With HSE06-D3//r²SCAN+rVV10, we obtain for the chlorine adatom on GaN(101̄0) functionalized with one OH group at each top-layer gallium and one hydrogen atom at each top-layer nitrogen (surface concentration 1.01E14 cm-2) (remark: not checked against measurements) an adsorption energy (negative if bound) of -0.80 eV and an adsorption energy (against half a free Cl2 molecule) of 0.51 eV.
With DFT-LDA, we obtain for polar orthorhombic (Pca21) ZrO2 with Ba on 3.12% of the cation sites and compensating vacancies on 1.56% of the O sites ((001) film at -2% biaxial strain, one quasi-random Zr31BaO63 cell, single domain, axis 1 the long one and 3 along the polarization as counted from fluorite) (remark: not checked against measurements; functionals disagree widely) a piezoelectric constant d33,f of a clamped film (along its normal) of -3.62 pm/V.
With r2SCAN meta-GGA, we obtain for an interstitial O₂ molecule in a-InGaZnO of composition In:Ga:Zn = 1:3:2 (mean across sites adjacent to voids) (remark: a learned potential made the glass; not checked against measurements, and a related check on crystals missed) an effective correlation energy U of 0.02 eV.
With transition-state theory on r²SCAN-D4//PBE0-D3(BJ), we obtain for the gas-phase reaction InH2(NEtMe) → InH3 + MeN=CHMe (remark: not checked against measurements) a log10 of the high-pressure rate constant in s⁻¹ (200 °C) of 0.3, a log10 of the high-pressure rate constant in s⁻¹ (300 °C) of 2.6 and a log10 of the high-pressure rate constant in s⁻¹ (400 °C) of 4.2.
With GGA-PBEsol, we obtain for perovskite SrTiO3 with 1 N for O and 1 F for O in 4 formula units (lowest arrangement found, stress-free, space group P1, pseudocubic axes a ≤ b ≤ c) (remark: not checked against measurements; functionals give different space groups) a lattice constant a of 3.872 Å, a lattice constant b of 3.892 Å, a lattice constant c of 3.973 Å, a volume per formula unit of 59.87 Å³ and a mean bond angle at the anions that join octahedra of 168.9 degrees.
Calculations on a polycrystalline C11b MoSi2 interconnect line with a 1 nm nonconducting liner (AR = 2 (depth/width), T = 295 K, fully diffuse walls (p = 0), grain size equal to line width) with r²SCAN + a Boltzmann-Landauer line model (remark: not checked against measurements; some of the line model's inputs missed their lab checks; the comparison may favor copper; the grain boundaries' resistance may depend on the cell; the grain boundaries' resistance may not be converged) yield a ratio of its resistance to that of a Cu line with a 1 nm liner (10 nm wide trench) of 46.9, a ratio of its resistance to that of a Cu line with a 1 nm liner (20 nm wide trench) of 39.8 and a ratio of its resistance to that of a Cu line with a 1 nm liner (50 nm wide trench) of 29.5.
With optB88-vdW//rev-vdW-DF2, we obtain for CH₂C on the (110) surface of tungsten (remark: the same calculation in rev-vdW-DF2 missed its lab check) a formation energy (against CH4(g) and H2(g)) of 1.18 eV.
With RPBE//r²SCAN+rVV10, we obtain for the reaction HCl(g) → Cl(surface) + 1/2 H2(g) on Cl-adsorbed Ir(111) (θ = 5.2 Cl/nm², initially adsorbate-free surface) (cell area 0.76 nm²) (remark: r2SCAN+rVV10 missed its lab check) a mean reaction energy (from zero up to this coverage) of -0.23 eV.
With HSE06 hybrid DFT, we obtain for substitutional defect Al_Sn in an unsupported 1T-SnS₂ sheet one monolayer thick (remark: such sites, shapes and spins missed their lab check) a net spin moment (charge 0) of 1 μB, a distance from the Al atom to its nearest neighbour, S (charge 0) of 2.37 Å, a Bader charge of the Al atom (charge 0) of 2.35 e, a net spin moment (charge -1) of 0.0 μB, a distance from the Al atom to its nearest neighbour, S (charge -1) of 2.47 Å and a Bader charge of the Al atom (charge -1) of 2.34 e.
Calculations on the removal of CO from gaseous RuBr₂(CO) to leave RuBr₂ with ωB97M-V//ωB97X-D3(BJ) (remark: not checked against measurements) yield a bond dissociation energy at 0 K of 1.22 eV.
Calculations on one CO2 molecule in hydrogenated amorphous carbon (a-C:H) with 36% H (modelled as C96H54) with transition-state theory on rev-vdW-DF2 on r²SCAN+rVV10 geometries (remark: not checked against measurements; the glass is a bond-switching model; for the intact gas, which may also react with the glass; uncertain by an order of magnitude or more; a real film may be far more permeable) yield a log10 of the permeability in mol/(m s Pa) (dilute gas, 200 °C, median over 5 cells) of -37.7 and a log10 of the permeability in mol/(m s Pa) (dilute gas, 400 °C, median over 5 cells) of -31.2.
With r2SCAN meta-GGA, we obtain for indium-doped wurtzite AlN (8.33% of cation sites) ((0001)-oriented film at -3% biaxial strain, single Al₄₄In₄N₄₈ special quasirandom structure, monodomain) (remark: the same calculation in r2SCAN+rVV10 missed its lab check) a piezoelectric constant d33,f of a clamped film (along its normal) of 2.05 pm/V.